Simulation summary

ordered Hf0.5Zr0.5O2 in Pc, Ga replacing Hf paired with N replacing O, polar orthorhombic phase, Hf and Zr in alternate (001) planes, charge +3, spin 1/2, on the O site with 1 Hf and 2 Zr at a mean 2.11 Å, about C1 symmetry, nucleus: Zr with 7 O at 2.03 to 2.36 Å, 3.31 Å from the atom with the most spin | HSE06 (remark: the isotropic part is numerically unsure by about 3 MHz; the isotropic part lacks core polarization) | principal ⁹¹Zr hyperfine value (smallest in size) -10.3 MHz | principal ⁹¹Zr hyperfine value (middle in size) -10.6 MHz | principal ⁹¹Zr hyperfine value (largest in size) -16.3 MHz